compound  space group  functional  result
magnesite (magnesium carbonate)  R-3c  r²SCAN  magnetization M 0.00 μB/atom
YAl2(BO3)2(OH)3  P3  r2SCAN, static, by perturbation theory  largest static nonlinear optical coefficient d for parallel polarisations 2.30 pm/V; static Kurtz–Perry effective NLO coefficient dKP 1.59 pm/V
CuAl5 intermetallic  Cmcm  optB86b-vdW  volumetric mass density 3.55 g cm⁻³; energy above the convex hull of competing phases 71 meV atom⁻¹; D(EF) 0.36 per eV per atom
sodium nickel silicide (Na6NiSi2)  P-3m1  r²SCAN  K0 17 GPa